DFT results

gaseous AuCl(C2Me2), C2Me2: 2-butyne | PBE0-D3(BJ) | dipole moment of the molecule, μ 6.92 D | highest occupied molecular orbital eigenvalue, ε_HOMO -6.94 eV | calculated frontier orbital energy gap 5.88 eV | zero point energy 228.7 kJ mol⁻¹ | S°_298 393 J/(mol K) | harmonic vibrational frequency of the most intense IR band 1048 cm^-1